First-principles data

Rh4Ni in I4/mmm, no. 139, (001) slab, 18.2 Å thin film / r²SCAN+rVV10 / theoretical energy gap 0.00 eV
In2HfSiO7 in Cm, no. 8 / mBEEF / theoretical energy gap 3.56 eV
AgPbSeF in P4/nmm, (100) surface, 12.3 Å film / HSE06 / theoretical energy gap 2.12 eV
Nb2Pd in I4/mcm, no. 140, (100) slab, 12.6 Å thin film / r²SCAN / theoretical energy gap 0.00 eV
RhPdBi4 in P4/mmm, no. 123 / r²SCAN-L / theoretical energy gap 0.00 eV
La5IrGa2 in Pbam, no. 55, (010) slab, 12.1 Å thin film / HSE12s / theoretical energy gap 0.00 eV
VNiGa2 in P4/mmm, no. 123 / PBEsol / theoretical energy gap 0.00 eV
RbGeF2Cl in P21/m, (010) surface, 9.0 Å film / r²SCAN / theoretical energy gap 4.11 eV
Ca6VO8 in Fm-3m / PBEsol / theoretical energy gap 0.00 eV
Ti5Ru4Cu in P4/m, (101) surface, 11.1 Å film / HSE06 / theoretical energy gap 0.00 eV
PbSe in P6_3/mmc, no. 194 / HSE06 / theoretical energy gap 0.48 eV [experimental value: PbSe (phase not stated): band gap = 0.27 eV (300 K, direct, at L point)]
La18Ir3CoNi2 in P-1 / HSE06 / theoretical energy gap 0.00 eV
MnAu3 in P63/mmc / LDA (VWN) (remark: not the ground state) / theoretical energy gap 0.00 eV
Mg2La3In in P4/mmm, no. 123 / PBEsol / theoretical energy gap 0.00 eV
Ca4CuAg3Te4F4 in I-42m, no. 121 / SOGGA / theoretical energy gap 1.23 eV
3R-NbSe2 in R3m, no. 160 / PBEsol+DMFT / theoretical energy gap 0.00 eV [experimental value: NbSe2 (2H, P63/mmc): band gap = 0 eV (a metal, no gap)]